First-principles data

Crystal & System & Theory & Remark & Result \\
\hline
α-cristobalite SiO2(101) with 4.9 single silanols per nm² & etch step (*O)2SiF2 + CF2(g) → (*O)SiF2-CF2-*O (CF2 inserting into the Si-O back bond; once the site has reacted with 1 HF), 1.63 nm² cell & ωB97M-V//r²SCAN+rVV10 with a CCSD(T) cluster correction & r2SCAN+rVV10 missed its lab check on barriers & E_a from the adsorbed state 0.91 eV; transition-state energy vs. reactants at infinite separation 0.57 eV; reverse reaction barrier 1.27 eV \\
B4 zinc monoxide & substitutional cadmium on the zinc site, neutral charge state & r²SCAN & - & nearest-neighbor Cd–O distance (3 O atoms) 2.17 Å; force constant k of the Cd–O stretch (3 nearest O atoms) 6.9 eV/Å²; interatomic distance r(Cd–O) to the 4th closest O atom 2.18 Å; bond-stretching force constant k between Cd and its 4th closest O atom 6.2 eV/Å² \\
gas-phase dissociative ionization e⁻ + SnH3(tBu) → SnH2(tBu)⁺ + H + 2 e⁻ & - & ωB97M-V//ωB97X-D3(BJ) & not checked against measurements & thermochemical threshold E_th(0 K) 10.03 eV \\
bare Ru(0001) & reaction TiCl4 → TiCl3* + Cl* at a full inhibitor layer of acetic acid (bound by AcOH → C2H3O2* + ½ H2; 7.6 per nm²), less one molecule per cell,, 1.57 nm² cell, gas at 10 Pa & transition-state theory on r²SCAN+rVV10 & not checked against measurements; from a constrained structure, not a true saddle; includes a rearrangement of the surface; the product can fall back, so it assumes a further step that takes 1 s; the top may be a constrained point on the way into the layer; with estimated vibrations & log10 of net reaction events per site per second at 150 °C, disregarding competing reactions -4.6; log10 of net reaction events per site per second at 250 °C, disregarding competing reactions -6.2; log10 of net reaction events per site per second at 350 °C, disregarding competing reactions -7.2 \\
a-HfO₂ with an OH site density of 6.7 sites/nm² & tetrakis(dimethylamido)hafnium adsorbed on a full inhibitor layer of trimethoxy(propyl)silane (bound by Si(nPr)(OMe)3 + H* → SiC5H13O2* + CH4O; 2.5 per nm²), less one molecule per cell,, 1.19 nm² supercell, gas pressure 10 Pa & transition-state theory on ωB97M-V//r²SCAN+rVV10 & not checked against measurements; one patch of a glass that a learned potential made; with estimated vibrations & log10 θ_eq of the intact molecule at 250 °C, neglecting reactions -6.0 \\
gas-phase reaction Si(NH2)4 → Si(NH2)3 + NH2 & - & a collision-limit estimate on ωB97M-V//PBE0-D3(BJ) & not checked against measurements & log10 k_∞ (s⁻¹), upper bound, 200 °C -33.3; log10 k_∞ (s⁻¹), upper bound, 300 °C -24.1; log10 k_∞ (s⁻¹), upper bound, 400 °C -17.6 \\
bare Mo(110) & C atom (bonded to 3 H and C; one of 2 alike) of intact adsorbed 3-hexyne, coverage 0.89 per nm² & PBEsol ΔSCF on r²SCAN+rVV10 geometries & not checked against measurements & core-level C 1s binding-energy shift (relative to C bonded to 3 H and C in gaseous hexyne, after adding the adsorbate-free surface's work function) -1.06 eV \\
N-Ga3 dangling bond near the polar GaN/SiO₂ interfaces & 1.0 Å into the GaN from interface 2, the N face, (000-1), of GaN against SiO2, total charge 0, reaction: among the atoms of N-H + H′2, a step that breaks H-H and forms N-H and Si-H & HISS & one path at one site in one model; a more direct path may be much lower; not checked against measurements & energy of the transition state with respect to a lone neutral passivated site and a free H₂ molecule 2.36 eV \\
bare Cu(111) & ordered monolayer of the phosphonic acid C6H7O3P (R-PO(OH)2 → RPO3* + H2, R = phenyl), 5.21 molecules per nm², 2 per cell & rev-vdW-DF2 & not checked against measurements; includes a rearrangement of the surface; without spin, though the layer may be magnetic & average reaction energy per adsorbate (uncoated surface and gas as reference, negative = favourable) -0.17 eV; reaction energy per unit area relative to the uncoated surface and gas-phase molecules (negative = favorable) -0.9 eV/nm² \\
the reaction cyclo[CH(SiH)CHCHCHCH]* → (Cp)* + SiH* on Ni/Si-terminated NiSi(010) (axes b < a < c) & - & r²SCAN+rVV10//rev-vdW-DF2 & not checked against measurements & surface reaction energy ΔE, each adsorbate in its own cell -0.26 eV \\
monoclinic HfO2(010) between Mo(110) electrodes with 5.6 more O per nm² & O atom (bonded to 2 Hf at 2.01 to 2.16 Å and 1 Mo at 2.14 Å; 2.1 Å into the monoclinic HfO2(010) from the electrode's outer plane) in a stack & LAK ΔSCF on r²SCAN geometries & atoms' shifts narrowly missed their lab check; one small model of the interface; the shift's zero is unsure by a few tenths of an eV & E_B − ⟨E_B⟩ for O 1s (average taken in monoclinic HfO₂(010), 3–5.5 Å from the metal) -1.10 eV \\
protonolysis reaction WOCl₄(g) + HCOOH(g) → WO(HCOO)Cl₃(g) + HCl(g) & - & ωB97X-D3(BJ) & - & R_W–Cl (reacting bond in reactant 1) 2.28 Å; MBO(W–Cl) for the reacting bond in the first reactant 1.10; Hirshfeld atomic charge on tungsten in reactant 1 0.69 e; H–O bond length (reacting bond, second reactant) 0.97 Å; second-reactant Mayer bond order for the H–O bond that undergoes reaction 0.95 \\